Calculated properties

| Formula | Symmetry | System | Functional | Remark | Result |
|---|---|---|---|---|---|
| a-Ta2O5 slab with 4.7 surface OH per nm² | - | reaction O-H* + MoO2Cl2 → O-MoO2Cl* + HCl, at a gas pressure of 10 Pa, in a 1.27 nm² simulation cell | transition-state theory on rev-vdW-DF2//r2SCAN+rVV10 | this method missed its lab check on sticking probabilities; a higher saddle may lie on the way; a lower path may exist; a proton moves first, over the path's highest saddle; one patch of a glass that a learned potential made; other bonds change too; the slab has a lower form; with estimated vibrations | common logarithm of the rate coefficient for the reverse process (per second) at 250 °C 12.3; log10 of the fraction of impinging molecules that react at 250 °C 0.0 |
| diamond cubic Si | Fd-3m | Au on Si's site next to B on Si's site, charge 0, spin 1, about C1 symmetry, nucleus: Si with 3 Si at 2.34 to 2.37 Å and 1 Au at 2.49 Å, 4.07 Å from the atom with the most spin | r2SCAN on HSE06 geometries | the ground state is unsure; the isotropic part lacks core polarization | ²⁹Si Fermi contact term -67.6 MHz; anisotropic ²⁹Si hyperfine constant b (A∥ = a + 2b) -13.8 MHz |